Simulation summary

| Formula | Symmetry | System | Functional | Remark | Result |
|---|---|---|---|---|---|
| HfCaSiO5 | C2/c, #15 | B_Si defect, 1 of 4 replaced | MGGAC | - | total magnetic moment per cell 1.001 Bohr magnetons; largest local spin magnetic moment μ_spin 0.669 Bohr magnetons |
| Ga3InSe4 | - | neutral v_Ga defect (site 1 of 3) in a sheet, 32-atom simulation cell | DFT-r2SCAN | doubtful | total magnetic moment per cell 0.488 Bohr magnetons; largest local spin magnetic moment μ_spin 0.020 Bohr magnetons |
| VLiSe2 | R3m, #160 | Mg_V defect, 1 of 7 replaced | r2SCAN+rVV10 | - | total magnetic moment per cell 11 Bohr magnetons; largest local spin magnetic moment μ_spin 1.919 Bohr magnetons |
| ScYRb2Se4 | P2/m, #10 | Zr_Sc defect, 1 of 4 replaced | DFT-r2SCAN | - | total magnetic moment per cell 1 Bohr magnetons; largest local spin magnetic moment μ_spin 0.519 Bohr magnetons |
| Sn2Ge3SiN8 | Imm2, #44 | neutral v_Sn defect, 28-atom simulation cell | rVV10 | doubtful: the run may have ended in a false, metastable or unconverged electronic or spin state | total magnetic moment per cell 0.002 Bohr magnetons; largest local spin magnetic moment μ_spin 0.001 Bohr magnetons |
| SrCrO4 (strontium chromate(VI)) | I41/a, #88 | vanadium incorporated on the chromium sublattice, 1 of 4 replaced | DFT-r2SCAN | - | total magnetic moment per cell 1 Bohr magnetons; largest local spin magnetic moment μ_spin 0.214 Bohr magnetons |
| LiLuS2 | R-3m | As substituting for S, 1 in 14 | TASK | - | total magnetic moment per cell 1 Bohr magnetons; largest local spin magnetic moment μ_spin 0.358 Bohr magnetons |
| hexagonal gallium monophosphide | - | Co_Ga defect, 1 of 18 replaced | DFT-r2SCAN | - | total magnetic moment per cell 1.999 Bohr magnetons; largest local spin magnetic moment μ_spin 1.852 Bohr magnetons |
| CaTlTeI | - | S substituting for I in a sheet, 1 in 9 | r2SCAN+D3(BJ) | - | total magnetic moment per cell 1 Bohr magnetons; largest local spin magnetic moment μ_spin 0.462 Bohr magnetons |
| TlLaNa2I6 | R3, #146 | neutral v_I defect (site 2 of 2), 30-atom simulation cell | DFT (LDA) | - | total magnetic moment per cell 1 Bohr magnetons; largest local spin magnetic moment μ_spin 0.194 Bohr magnetons |
| Cd8S5SeTe2 | Pmm2, #25 | P_Te defect, 1 of 4 replaced | HLE16 | doubtful | total magnetic moment per cell 0.334 Bohr magnetons; largest local spin magnetic moment μ_spin 0.230 Bohr magnetons |
| WUB4 | Cmmm, #65 | neutral U_W defect, 24-atom simulation cell | DFT-r2SCAN | doubtful | total magnetic moment per cell 6.17 Bohr magnetons |
| Ga8Se5S3 | P3m1, #156 | Ge_Ga defect (site 2 of 8), 1 of 24 replaced | r2SCAN+D3(BJ) | doubtful | total magnetic moment per cell 0.250 Bohr magnetons; largest local spin magnetic moment μ_spin 0.046 Bohr magnetons |
| CaMn2As2 | P-3m1 | Te substituting for As, 1 in 12 | DFT (LDA) | doubtful | total magnetic moment per cell 0.050 Bohr magnetons; largest local spin magnetic moment μ_spin 4.297 Bohr magnetons |
| FeGa3 (iron trigallide) | P42/mnm, #136 | Pt_Fe defect, 1 of 8 replaced | DFT-r2SCAN | doubtful | total magnetic moment per cell 2 Bohr magnetons; largest local spin magnetic moment μ_spin 1.129 Bohr magnetons |
| SnSb2Te4 | R-3m, #166 | Mn_Sn defect, 1 of 4 replaced | r2SCAN+rVV10 | - | total magnetic moment per cell 5 Bohr magnetons; largest local spin magnetic moment μ_spin 4.529 Bohr magnetons |
| RbCl2 | I4/mmm, #139 | neutral Rb_i defect, 30-atom simulation cell | PBEsol+D3(BJ) | doubtful | total magnetic moment per cell 0.370 Bohr magnetons; largest local spin magnetic moment μ_spin 0.049 Bohr magnetons |
| Cd5Se3Te2 | Cm | P substituting for Te (site 1 of 2), 1 in 6 | r2SCAN+D4 | doubtful | total magnetic moment per cell 0.402 Bohr magnetons; largest local spin magnetic moment μ_spin 0.065 Bohr magnetons |
| Ca4AsS2Cl | I4/mmm | Si substituting for As, 1 in 4 | r2SCAN+D3(BJ) | - | total magnetic moment per cell 1 Bohr magnetons; largest local spin magnetic moment μ_spin 0.440 Bohr magnetons |
| Sn2S3Se | - | Sb_Se defect in a sheet, 1 of 6 replaced | r2SCAN+D3(BJ)-ATM | - | total magnetic moment per cell 1 Bohr magnetons; largest local spin magnetic moment μ_spin 0.346 Bohr magnetons |
| Mn3Rb2Se4 | Ibam, #72 | neutral v_Mn defect (site 2 of 2), 36-atom simulation cell | DFT-r2SCAN | not the ground state | total magnetic moment per cell 53 Bohr magnetons; largest local spin magnetic moment μ_spin 4.429 Bohr magnetons |
| V2CsS2O | P4/mmm, #123 | Mn_V defect, 1 of 8 replaced | HSE12s | - | total magnetic moment per cell 2 Bohr magnetons; largest local spin magnetic moment μ_spin 4.266 Bohr magnetons |
| wolframite-type ScNbO4 | P2/c | Ba substituting for Nb, 1 in 4 | rMS-RPBEl | - | total magnetic moment per cell 3 Bohr magnetons; largest local spin magnetic moment μ_spin 0.511 Bohr magnetons |
| CuInTe2 (copper indium ditelluride) | I-42d, #122 | Sc_Cu defect, 1 of 8 replaced | DFT-r2SCAN | doubtful: the moment doesn't fit the electron count, so bands are partly filled on this k-mesh | total magnetic moment per cell 0.501 Bohr magnetons; largest local spin magnetic moment μ_spin 0.220 Bohr magnetons |